Computed values

formula; system; theory; remark; result
borosilicate glass (BSG) with 4 B atoms per 15 Si atoms (Si30B8O72 cell); reaction Si-O + H2 → Si-H + H-O of one molecule with one Si-O bond, single typical site: bond length 1.63 Å, Si under attack with 4 O neighbors, departing O with 2 Si neighbors and a bond angle of 126°; PBE0-D3(BJ) on r2SCAN+rVV10 geometries; "barely checked against measurements; the glass is a bond-switching model; probably about 0.2 eV too low, to judge by coupled cluster on molecules"; "transition-state energy (relative to the free gas and the empty glass) 2.60 eV; activation barrier (from the molecule's lowest state beside the bond) 2.68 eV"
SrTiO3 glass; reaction Ti-O + NH3 → Ti-NH2 + H-O of one molecule with one Ti-O bond, lowest identified by screening such bonds; r2SCAN on r2SCAN+rVV10 geometries; "barely checked against measurements; a learned potential made the glass; probably about 0.2 eV too low, to judge by coupled cluster on molecules; the search is unsure in glasses with a metal; the attacked bond doesn't fully break"; transition-state energy (relative to the free gas and the empty glass) 0.42 eV
organosilicate glass (SiCOH) with CH2 as a quarter of its bridges (modelled as Si32C16O48H32); reaction Si-O + H2S → Si-SH + H-O of one molecule with one Si-O bond, at one 1.62 Å bond picked for a low product, with the attacked Si bonded to 4 O, and the leaving O to 2 Si at an angle of 131° to the bond; PBE0-D3(BJ) on r2SCAN+rVV10 geometries; "barely checked against measurements; the glass is a bond-switching model; probably about 0.2 eV too low, to judge by coupled cluster on molecules"; "transition-state energy (relative to the free gas and the empty glass) 2.30 eV; activation barrier (from the molecule's lowest state beside the bond) 2.79 eV"
GeSe glass; reaction Ge-Ge + HCl → Ge-Cl + H-Ge of one molecule with one Ge-Ge bond, at one 2.52 Å bond picked as typical, with the attacked Ge bonded to 4 Ge, and the leaving Ge to 2 Se and 2 Ge at angles of 85°, 114° and 120° to the bond; r2SCAN+rVV10; "barely checked against measurements; a learned potential made the glass; other bonds change too; probably about 0.2 eV too low, to judge by coupled cluster on molecules"; "transition-state energy (relative to the free gas and the empty glass) 1.88 eV; activation barrier (from the molecule's lowest state beside the bond) 1.34 eV"
amorphous SiOₓ with x = 1.75 (modelled as Si40O70); reaction Si-Si + NH3 → Si-NH2 + H-Si of one molecule with one Si-Si bond, mean over 3 typical bonds; rev-vdW-DF2 on r2SCAN+rVV10 geometries; "barely checked against measurements; the glass is a bond-switching model; probably about 0.2 eV too low, to judge by coupled cluster on molecules; many such bonds gave no path; at some sites the search may have missed a lower form"; transition-state energy (relative to the free gas and the empty glass) 2.82 eV
Si28B6P4O75 glass (a borophosphosilicate with Si, B and P in the atomic proportions 14:3:2); reaction B-O + HBr → B-Br + H-O of one molecule with one B-O bond, lowest identified by screening such bonds; rev-vdW-DF2 on r2SCAN+rVV10 geometries; "barely checked against measurements; the glass is a bond-switching model; probably about 0.2 eV too low, to judge by coupled cluster on molecules; the attacked bond doesn't fully break"; transition-state energy (relative to the free gas and the empty glass) 0.70 eV
non-crystalline silicon oxycarbide containing 9 atom % C but no H (simulation cell Si42C10O64); reaction Si-O + H2S → Si-SH + H-O of one molecule with one Si-O bond, 3 typical bonds, averaged; rev-vdW-DF2 on r2SCAN+rVV10 geometries; "barely checked against measurements; the glass is a bond-switching model; probably about 0.2 eV too low, to judge by coupled cluster on molecules; at some sites a higher saddle may lie on the way"; "transition-state energy (relative to the free gas and the empty glass) 2.37 eV; activation barrier (from the molecule's lowest state beside the bond) 2.83 eV"
Ge(111) whose top-layer Ge atoms each carry one H; etch step I(g) → I (on the site's own Ge), with none of the surface's bonds parted (the first reaction of I• near the Ge-Ge back bond of (*Ge)3GeI), in-plane supercell area: 1.25 nm2; rev-vdW-DF2//r2SCAN+rVV10; "r2SCAN+rVV10 missed its lab check on barriers; a barrierless path may exist; a lower path may exist; another bond may react more easily; its electronic state is in doubt; semilocal DFT tends to lower or remove radicals' barriers; the saddle may be that of another motion; without the halogen atom's spin-orbit coupling"; transition-state energy (relative to the separated reactants) -0.46 eV